Computed values

Compound & Symmetry & System & Method & Result \\
\hline
D022 NbAl$_3$(100) surface & - & 7.6-Å-thick slab & vdW-DF-cx & density of states within about 0.2 eV of the Fermi level 0.599 states/eV per atom \\
cubic AlCl6Fr2Na (110) surface & Fm-3m & 10.9 Å thick & r2SCAN+rVV10 & electron affinity 2.39 eV \\